rutile TiO2 with 3 Ti replaced by Ta and 1 by Li in a supercell of 16 formula units, lowest arrangement found, stress-free, space group Cm, the ideal rutile cell's axes a ≤ b by PBEsol on r2SCAN+rVV10 geometries (remark: not checked against measurements; the rutile cell can't hold a distortion that may lower it) => mean Ta Born charge Z* parallel to a 7.80 e, bb component of the Born effective charge tensor averaged over Ta sites 7.80 e, average c-axis Born charge of tantalum 7.62 e, mean Ti Born charge Z* parallel to a 5.94 e, bb component of the Born effective charge tensor averaged over Ti sites 5.94 e, average c-axis Born charge of titanium 7.47 e